Computed values

Formula	Symmetry	System	Method	Remark	Result
Cs$_{2}$POF$_{5}$	I4mm	-	r2SCAN meta-GGA	doubtful: two programs disagree under PBEsol	energy of formation -2.86 eV per atom
TaPt$_{2}$	I4/mmm	-	DFT-LDA	-	density of states within about 0.2 eV of the Fermi level 0.417 states/eV per atom; mean Fermi velocity 5.121 10⁵ m/s
GeCu$_{2}$O$_{4}$	Fddd	ε$_{biax}$ = +2% in the (110) plane	CHGNet 0.3.0 (machine-learned potential)	without LO-TO splitting	top optical phonon 654 cm⁻¹
Sr4SiGeO8	F222	-	r2SCAN meta-GGA	-	mean electronic relative permittivity 2.977; long-wavelength refractive index (mean over directions) 1.725
MgAu$_{2}$SiSe$_{4}$	Pmn2$_{1}$	-	r2SCAN meta-GGA	without LO-TO splitting	top optical phonon 426 cm⁻¹
Hf2Zr2CN3	Pmm2	-	PET-OMat-S (machine-learned potential)	-	energy of formation -1.64 eV per atom
GaVO$_{4}$	I-4	at a pressure of 6 GPa	PET-MAD-S 1.6 (machine-learned potential)	-	lowest optical phonon at the zone centre (negative if imaginary) 158.9 cm⁻¹
Pt6In2N	Fm-3m	-	HISS	-	density of states within about 0.2 eV of the Fermi level 0.305 states/eV per atom
KLi$_{2}$SbS$_{4}$	I-42m	strained +1.5% in shear between [110] and [001]	DFT (PBEsol)	-	lowest optical phonon at the zone centre (negative if imaginary) 82.16 cm⁻¹; mean electronic relative permittivity 4.721; long-wavelength refractive index (mean over directions) 2.173
CdTiSO6	P312	-	PET-OMAD-S+D3(BJ) (machine-learned potential)	-	shear modulus (Hill average) 57.16 GPa; Young's modulus (Hill average) 151.8 GPa; elastic constant C11 306.0 GPa; elastic constant C12 171.8 GPa; elastic constant C13 72.21 GPa; elastic constant C33 177.6 GPa
Ca$_{2}$RuRhGe$_{2}$	P-4m2	-	DFT (PBEsol)	-	energy of formation -0.68 eV per atom
B7P2As3Sb2	R3m	-	r2SCAN meta-GGA	-	lowest optical phonon at the zone centre (negative if imaginary) 67.47 cm⁻¹; mean lattice thermal conductivity at 300 K 157.6 W/(m K); lattice thermal conductivity across the c axis at 300 K 212.8 W/(m K); mean lattice thermal conductivity at 300 K with a single isotope of each element 180.3 W/(m K)